With a learned potential, which relaxed it where DFT didn't, we obtain for Pt₂Ni₃La (No. 191) a volume V from ML-potential-only geometry optimization of 15.97 Å3/atom, a formation energy of the structure optimised solely with a machine-learnt potential of -0.501 eV per atom and an energy relative to competing phases after MLIP-only relaxation of 84 meV per atom.